Computed values

Task: estimate the HISS result for interstitial C near the nitrided SiO2/4H-SiC(11-20) interface (2.3 Å into the 4H-SiC from interface 2, bonded to 1 C + 1 N + 1 Si at charge +2, bonded to 4 Si at charge -1) (remark: one site in one model; one charge is only metastable; the defect moves or rebonds away from this site; its depth differs with its charge; the same calculation in HSE06 missed its lab check).
Answer: (+2/+1) charge transition level above the VBM of 4H-SiC -0.14 eV

Task: estimate the TASK result for a C dangling bond (backed by three Si) with added OH near the interface of Al2O3 on 4H-SiC(0001) (1.0 Å into the 4H-SiC from interface 2, the C face, (000-1), of 4H-SiC against Al2O3) (remark: one site in one model; a metastable level in HSE06; a lower structure may be missing; includes a wider rearrangement of the stack; involves a charge that breaks a bond of the interface's own; the carrier is trapped on other atoms nearby; its depth differs with its charge; the same calculation in HSE06 missed its lab check).
Answer: (0/-2) charge transition level above the VBM of 4H-SiC 0.46 eV